Calculated properties

In the lab, Ag2In2SiSe6 (Cc) shows an optical gap of 1.68 eV (single crystal, 300 K). When Ag2In2SiSe6 (space group Cc) is calculated with DFT-HSE06, the theoretical smallest direct gap is 1.42 eV. We ran PBEsol with the coupling to phonons on Pa2O2N (space group P-3m1) and found that its electronic specific heat coefficient γ is 12.71 mJ/(mol K²). When Cs2Sn2O3 (space group R-3m) is calculated with DFT-r2SCAN, the formation energy per atom is -1.56 eV per atom. We ran DFT-PBEsol on Zr2Te (space group P4/nmm) and found that its ωln is 14.3 meV and its product λ⟨ω²⟩ of EPC constant and mean square phonon frequency is 58 meV².